DFT results

formula & space group & theory & remark & ΔE relative to C2/c [meV/atom] \\
\hline
elemental selenium & #148 & LDA & doubtful: it includes the strain energy of another functional's geometry & -89.08 \\